First-principles data

BH2N(C(CH3)(NCH3))(CH3) adsorbate on the Rh(111) slab
functional: RPBE//rev-vdW-DF2
remark: the same calculation in rev-vdW-DF2 missed its lab check on binding energies
Gibbs free energy change on adsorption (harmonic) at 200 °C and 10 Pa: 0.52 eV
Gibbs free energy change on adsorption (harmonic) at 300 °C and 10 Pa: 0.84 eV
Gibbs free energy change on adsorption (harmonic) at 400 °C and 10 Pa: 1.15 eV

Al(C2H5)I2 adsorbate on Al3Ti(110), Al-terminated
functional: r²SCAN+rVV10//rev-vdW-DF2
remark: the same calculation in rev-vdW-DF2 missed its lab check on binding energies
Gibbs free energy change on adsorption (harmonic) at 200 °C and 10 Pa: -0.74 eV
Gibbs free energy change on adsorption (harmonic) at 300 °C and 10 Pa: -0.45 eV
Gibbs free energy change on adsorption (harmonic) at 400 °C and 10 Pa: -0.18 eV

CH4(ads) on Al3Sc(111) with Al/Sc termination
functional: optB88-vdW//rev-vdW-DF2
remark: the same calculation in rev-vdW-DF2 missed its lab check on binding energies
Gibbs free energy change on adsorption (harmonic) at 200 °C and 10 Pa: 0.65 eV
Gibbs free energy change on adsorption (harmonic) at 300 °C and 10 Pa: 0.82 eV
Gibbs free energy change on adsorption (harmonic) at 400 °C and 10 Pa: 0.98 eV

CH3 adsorbed on Mo(321)
functional: rev-vdW-DF2
remark: this method missed its lab check on binding energies
Gibbs free energy change on adsorption (harmonic) at 200 °C and 10 Pa: -1.62 eV
Gibbs free energy change on adsorption (harmonic) at 300 °C and 10 Pa: -1.39 eV
Gibbs free energy change on adsorption (harmonic) at 400 °C and 10 Pa: -1.15 eV

atomic Cl on the Si-terminated WSi2(112) surface (tetragonal phase)
functional: rev-vdW-DF2
remark: this method missed its lab check on binding energies
Gibbs free energy change on adsorption (harmonic) at 200 °C and 10 Pa: -2.84 eV
Gibbs free energy change on adsorption (harmonic) at 300 °C and 10 Pa: -2.64 eV
Gibbs free energy change on adsorption (harmonic) at 400 °C and 10 Pa: -2.44 eV

Ti(C6H6)2 adsorbed at the Al-terminated γ-TiAl(110) surface
functional: r²SCAN+rVV10//rev-vdW-DF2
remark: the same calculation in rev-vdW-DF2 missed its lab check on binding energies; the slab's lower magnetic state isn't used
Gibbs free energy change on adsorption (harmonic) at 200 °C and 10 Pa: 0.53 eV
Gibbs free energy change on adsorption (harmonic) at 300 °C and 10 Pa: 0.78 eV
Gibbs free energy change on adsorption (harmonic) at 400 °C and 10 Pa: 1.03 eV

I2(ads) on IrSi(011) (b < a < c setting) with outermost Si layer
functional: r²SCAN+rVV10//rev-vdW-DF2
remark: the same calculation in rev-vdW-DF2 missed its lab check on binding energies; some starts fell apart, so it may be short-lived
Gibbs free energy change on adsorption (harmonic) at 200 °C and 10 Pa: -0.16 eV
Gibbs free energy change on adsorption (harmonic) at 300 °C and 10 Pa: 0.07 eV
Gibbs free energy change on adsorption (harmonic) at 400 °C and 10 Pa: 0.30 eV

AlH(CH3)2 adsorbed on Al/Ir-terminated IrAl(110)
functional: optB88-vdW//rev-vdW-DF2
remark: the same calculation in rev-vdW-DF2 missed its lab check on binding energies; a bond is so stretched that an adsorbate may be little more than its pieces
Gibbs free energy change on adsorption (harmonic) at 200 °C and 10 Pa: -1.49 eV
Gibbs free energy change on adsorption (harmonic) at 300 °C and 10 Pa: -1.24 eV
Gibbs free energy change on adsorption (harmonic) at 400 °C and 10 Pa: -0.99 eV

AlH2Cp adsorbed on Al/Ni-terminated NiAl(110)
functional: rev-vdW-DF2
remark: this method missed its lab check on binding energies; some starts fell apart, so it may be short-lived
Gibbs free energy change on adsorption (harmonic) at 200 °C and 10 Pa: -0.80 eV
Gibbs free energy change on adsorption (harmonic) at 300 °C and 10 Pa: -0.54 eV
Gibbs free energy change on adsorption (harmonic) at 400 °C and 10 Pa: -0.29 eV

IrF5(ads) on Ir(211)
functional: rev-vdW-DF2
remark: this method missed its lab check on binding energies
Gibbs free energy change on adsorption (harmonic) at 200 °C and 10 Pa: -2.96 eV
Gibbs free energy change on adsorption (harmonic) at 300 °C and 10 Pa: -2.65 eV
Gibbs free energy change on adsorption (harmonic) at 400 °C and 10 Pa: -2.35 eV

CH4 adsorbate on Al3Ta(110), Al-terminated
functional: r²SCAN+rVV10//rev-vdW-DF2
remark: the same calculation in rev-vdW-DF2 missed its lab check on binding energies
Gibbs free energy change on adsorption (harmonic) at 200 °C and 10 Pa: 0.66 eV
Gibbs free energy change on adsorption (harmonic) at 300 °C and 10 Pa: 0.82 eV
Gibbs free energy change on adsorption (harmonic) at 400 °C and 10 Pa: 0.96 eV

SiCl4–MoSi2(110) adsorption system (tetragonal substrate, molybdenum/silicon surface termination)
functional: r²SCAN+rVV10//rev-vdW-DF2
remark: the same calculation in rev-vdW-DF2 missed its lab check on binding energies
Gibbs free energy change on adsorption (harmonic) at 200 °C and 10 Pa: -0.44 eV
Gibbs free energy change on adsorption (harmonic) at 300 °C and 10 Pa: -0.21 eV
Gibbs free energy change on adsorption (harmonic) at 400 °C and 10 Pa: 0.02 eV

CH3CH(CH3)OH adsorbed on Si/Ti-terminated C54-TiSi2(131) (axes a < b < c)
functional: r²SCAN+rVV10//rev-vdW-DF2
remark: the same calculation in rev-vdW-DF2 missed its lab check on binding energies
Gibbs free energy change on adsorption (harmonic) at 200 °C and 10 Pa: -0.36 eV
Gibbs free energy change on adsorption (harmonic) at 300 °C and 10 Pa: -0.12 eV
Gibbs free energy change on adsorption (harmonic) at 400 °C and 10 Pa: 0.12 eV

CH3CHCH2 adsorbate on NbSi2(10-12), Si-terminated
functional: r²SCAN+rVV10//rev-vdW-DF2
remark: the same calculation in rev-vdW-DF2 missed its lab check on binding energies
Gibbs free energy change on adsorption (harmonic) at 200 °C and 10 Pa: 0.08 eV
Gibbs free energy change on adsorption (harmonic) at 300 °C and 10 Pa: 0.35 eV
Gibbs free energy change on adsorption (harmonic) at 400 °C and 10 Pa: 0.63 eV

zinc adatom on the (111) surface of nickel
functional: rev-vdW-DF2
remark: this method missed its lab check on binding energies
Gibbs free energy change on adsorption (harmonic) at 200 °C and 10 Pa: -0.56 eV
Gibbs free energy change on adsorption (harmonic) at 300 °C and 10 Pa: -0.36 eV
Gibbs free energy change on adsorption (harmonic) at 400 °C and 10 Pa: -0.16 eV

iPr-dad adsorbed on Ni-terminated δ-Ni2Si(100) (axes b < a < c), iPr-dad: 1,4-diisopropyl-1,4-diazabutadiene
functional: optB88-vdW//rev-vdW-DF2
remark: the same calculation in rev-vdW-DF2 missed its lab check on binding energies
Gibbs free energy change on adsorption (harmonic) at 200 °C and 10 Pa: -1.06 eV
Gibbs free energy change on adsorption (harmonic) at 300 °C and 10 Pa: -0.74 eV
Gibbs free energy change on adsorption (harmonic) at 400 °C and 10 Pa: -0.42 eV

Ru(cymene)(chd) adsorbed on Ru(10-15), chd: 1,3-cyclohexadiene, cymene: p-cymene
functional: r²SCAN+rVV10//rev-vdW-DF2
remark: the same calculation in rev-vdW-DF2 missed its lab check on binding energies
Gibbs free energy change on adsorption (harmonic) at 200 °C and 10 Pa: -5.02 eV
Gibbs free energy change on adsorption (harmonic) at 300 °C and 10 Pa: -4.70 eV
Gibbs free energy change on adsorption (harmonic) at 400 °C and 10 Pa: -4.39 eV

CoCp2 adsorbed on Al/Co-terminated CoAl(110)
functional: r²SCAN+rVV10//rev-vdW-DF2
remark: the same calculation in rev-vdW-DF2 missed its lab check on binding energies; the program warned about an electronic state; the slab's lower magnetic state isn't used
Gibbs free energy change on adsorption (harmonic) at 200 °C and 10 Pa: -0.08 eV
Gibbs free energy change on adsorption (harmonic) at 300 °C and 10 Pa: 0.22 eV
Gibbs free energy change on adsorption (harmonic) at 400 °C and 10 Pa: 0.52 eV

SiH3CH2CHCH2 adsorbate on CoSi2(111), Si-terminated
functional: r²SCAN+rVV10//rev-vdW-DF2
remark: the same calculation in rev-vdW-DF2 missed its lab check on binding energies
Gibbs free energy change on adsorption (harmonic) at 200 °C and 10 Pa: 0.37 eV
Gibbs free energy change on adsorption (harmonic) at 300 °C and 10 Pa: 0.65 eV
Gibbs free energy change on adsorption (harmonic) at 400 °C and 10 Pa: 0.93 eV

AlH2(Me-amd) adsorbed on Al/Rh-terminated RhAl(110), Me-amd: N,N'-dimethylacetamidinate
functional: rev-vdW-DF2
remark: this method missed its lab check on binding energies
Gibbs free energy change on adsorption (harmonic) at 200 °C and 10 Pa: -2.06 eV
Gibbs free energy change on adsorption (harmonic) at 300 °C and 10 Pa: -1.79 eV
Gibbs free energy change on adsorption (harmonic) at 400 °C and 10 Pa: -1.52 eV

tmeda adsorbed on Si-terminated NiSi2(111), tmeda: tetramethylethylenediamine
functional: optB88-vdW//rev-vdW-DF2
remark: the same calculation in rev-vdW-DF2 missed its lab check on binding energies
Gibbs free energy change on adsorption (harmonic) at 200 °C and 10 Pa: -0.04 eV
Gibbs free energy change on adsorption (harmonic) at 300 °C and 10 Pa: 0.25 eV
Gibbs free energy change on adsorption (harmonic) at 400 °C and 10 Pa: 0.55 eV

CH3CH(CH3)NCHCH3 adsorbed on Al-terminated θ-CuAl2(001)
functional: optB88-vdW//rev-vdW-DF2
remark: the same calculation in rev-vdW-DF2 missed its lab check on binding energies
Gibbs free energy change on adsorption (harmonic) at 200 °C and 10 Pa: -0.79 eV
Gibbs free energy change on adsorption (harmonic) at 300 °C and 10 Pa: -0.49 eV
Gibbs free energy change on adsorption (harmonic) at 400 °C and 10 Pa: -0.19 eV

PH3(ads) on CoSi(100) with Co/Si termination
functional: rev-vdW-DF2
remark: this method missed its lab check on binding energies
Gibbs free energy change on adsorption (harmonic) at 200 °C and 10 Pa: -0.45 eV
Gibbs free energy change on adsorption (harmonic) at 300 °C and 10 Pa: -0.22 eV
Gibbs free energy change on adsorption (harmonic) at 400 °C and 10 Pa: 0.01 eV

MoCl3 adsorbate on Mo5Si3(110), Si-terminated
functional: optB88-vdW//rev-vdW-DF2
remark: the same calculation in rev-vdW-DF2 missed its lab check on binding energies
Gibbs free energy change on adsorption (harmonic) at 200 °C and 10 Pa: -3.30 eV
Gibbs free energy change on adsorption (harmonic) at 300 °C and 10 Pa: -3.01 eV
Gibbs free energy change on adsorption (harmonic) at 400 °C and 10 Pa: -2.72 eV

cyclo[C(CH2CH3)CH2CH2CH2CH] adsorbate on CsCl-type RuSi(110), Ru/Si-terminated
functional: rev-vdW-DF2
remark: this method missed its lab check on binding energies
Gibbs free energy change on adsorption (harmonic) at 200 °C and 10 Pa: 0.45 eV
Gibbs free energy change on adsorption (harmonic) at 300 °C and 10 Pa: 0.74 eV
Gibbs free energy change on adsorption (harmonic) at 400 °C and 10 Pa: 1.02 eV

C2H6(ads) on PtSi(011) (b < a < c setting) with outermost Si layer
functional: optB88-vdW//rev-vdW-DF2
remark: the same calculation in rev-vdW-DF2 missed its lab check on binding energies
Gibbs free energy change on adsorption (harmonic) at 200 °C and 10 Pa: 0.64 eV
Gibbs free energy change on adsorption (harmonic) at 300 °C and 10 Pa: 0.82 eV
Gibbs free energy change on adsorption (harmonic) at 400 °C and 10 Pa: 1.00 eV